tetragonal CoCu5 (P4/mmm), +2.25% uniaxial strain parallel to [001] by PBEsol -> computed band gap 0.00 eV
tetragonal InVO4 (I41/a) by r2SCAN -> computed band gap 2.06 eV